First-principles data

| Formula | Space group | Theory | Formation energy [eV/atom] |
|---|---|---|---|
| Cu2NiO3 | C2, no. 5 | r2SCAN+U | -0.93 |
| Cs4Rb4AuTl6In5 | R-3, no. 148 | r2SCAN+rVV10 | -0.26 |
| ZnAuF3 | P-1, no. 2 | r²SCAN | -1.82 |
| BiInTe3 | R-3m | r2SCAN+rVV10 | -0.32 |
| BiCoMn2O6 | P2_1/c, no. 14 | r2SCAN+U+rVV10 | -1.64 |
| AuSiNS | P21 | r2SCAN+rVV10 | -0.58 |
| Ba3MgMn6Cu2As6Te2 | P3m1, no. 156 | r²SCAN | -0.77 |
| Mn4N3 | P2_1, no. 4 | r²SCAN | -0.47 |